tmm adsorbed on N-terminated ε-TaN(10-11) (tmm: trimethylenemethane) was studied in RPBE//rev-vdW-DF2 (remark: the same calculation in rev-vdW-DF2 missed its lab check), where its formation energy (against CH4(g) and H2(g)) equals 3.45 eV.
adsorbed P2 on the Si-terminated (011) facet of PtSi (axes chosen so that b < a < c) was studied in r2SCAN+rVV10//rev-vdW-DF2 (remark: the same calculation in rev-vdW-DF2 missed its lab check), where its formation energy (against PH3(g) and H2(g)) equals -1.12 eV.
Within r2SCAN+rVV10//rev-vdW-DF2, CH3N(CH3)CH2CHN(CH)CH3 adsorbed on Al/Co-terminated CoAl(110) (remark: the same calculation in rev-vdW-DF2 missed its lab check; the slab's lower magnetic state isn't used) is found to have a formation energy (against CH4(g), NH3(g) and H2(g)) of 5.75 eV.
Within optB88-vdW//rev-vdW-DF2, Ni(CH2CHCH2) adsorbed on Al/Ni-terminated NiAl(110) precovered with 12.8 Al per nm² (0.94 nm² cell) (remark: the same calculation in rev-vdW-DF2 missed its lab check on clean surfaces) is found to have a formation energy (against Ni(s), CH4(g) and H2(g)) of 1.57 eV.
Within rev-vdW-DF2, single-atom Al adsorbate on the Rh(211) facet (remark: this method missed its lab check) is found to have a formation energy (against Al(s)) of -2.13 eV.
Within optB88-vdW//rev-vdW-DF2, CH2CH2OH adsorbed on Mo(110) precovered with 10.7 F per nm² (1.12 nm² cell) (remark: the same calculation in rev-vdW-DF2 missed its lab check on clean surfaces; the layer has a lower arrangement that the search missed) is found to have a formation energy (against CH4(g), H2O(g) and H2(g)) of 0.86 eV and a change in adsorption energy from the clean surface (positive if weaker) of -0.03 eV.
Within rev-vdW-DF2, adsorbed Ti(C$_{2}$H$_{5}$)F$_{3}$ on the Al-terminated γ-TiAl(110) surface (remark: this method missed its lab check) is found to have a formation energy (against Ti(s), CH4(g), HF(g) and H2(g)) of -5.28 eV.
Ni/Si-terminated NiSi(111) with adsorbed BO was studied in r2SCAN+rVV10//rev-vdW-DF2 (remark: the same calculation in rev-vdW-DF2 missed its lab check), where its formation energy (against BH3(g), H2O(g) and H2(g)) equals -2.39 eV.
CHNC/Ni(111) was studied in rev-vdW-DF2 (remark: this method missed its lab check), where its formation energy (against CH4(g), NH3(g) and H2(g)) equals 3.82 eV.
SiBrCH$_{3}$ on Si-terminated tetragonal WSi$_{2}$(112) was studied in r2SCAN+rVV10//rev-vdW-DF2 (remark: the same calculation in rev-vdW-DF2 missed its lab check), where its formation energy (against CH4(g), SiH4(g), HBr(g) and H2(g)) equals -1.58 eV.
Within r2SCAN+rVV10//rev-vdW-DF2, SiHI2 adsorbed on Si-terminated IrSi(011) (axes b < a < c) (remark: the same calculation in rev-vdW-DF2 missed its lab check; some starts fell apart, so it may be short-lived) is found to have a formation energy (against HI(g), SiH4(g) and H2(g)) of -3.78 eV.
Within HSE06 (relaxed in HSE06), oxygen interstitial (O_i) in a-In-Ga-Zn-O with In:Ga:Zn = 2:1:3 (at a site where it rests at charge 0 as a peroxide ion, with O bonded to Zn at 1.99 Å, Zn at 2.01 Å, Zn at 2.41 Å, and O bonded to Zn at 2.05 Å, Zn at 2.18 Å, In at 2.27 Å, Fermi level at the conduction band minimum, against ½O2) (remark: a learned potential made the glass; not checked against measurements, and a related check on crystals missed; one site in one model) is found to have a formation energy (charge -1) of 0.56 eV.
Within RPBE//rev-vdW-DF2, Co/Si-terminated CoSi$_{2}$(110) with adsorbed CH$_{3}$CNCH$_{2}$ (remark: the same calculation in rev-vdW-DF2 missed its lab check) is found to have a formation energy (against CH4(g), NH3(g) and H2(g)) of 3.94 eV.
Si-terminated TiSi(210) (lattice constants b < c < a) with adsorbed SiI$_{2}$CH$_{3}$ was studied in rev-vdW-DF2 (remark: this method missed its lab check; some starts fell apart, so it may be short-lived), where its formation energy (against CH4(g), SiH4(g), HI(g) and H2(g)) equals -3.20 eV.
interstitial F in amorphous InGaZnO4 of low density (5.24 g/cm³) (at a site where it rests at charge -1 as a fluoride ion, with F bonded to Zn at 1.96 Å, In at 2.17 Å, Fermi level at the conduction band minimum, against ½F2) was studied in DD-PBE0 (remark: a learned potential made the glass; not checked against measurements; one site in one model), where its formation energy (charge -1) equals -3.91 eV.
Within RPBE//rev-vdW-DF2, Al(C$_{2}$H$_{5}$)F on Al-terminated Al$_{3}$Ti(110) (remark: the same calculation in rev-vdW-DF2 missed its lab check) is found to have a formation energy (against Al(s), CH4(g), HF(g) and H2(g)) of -0.43 eV.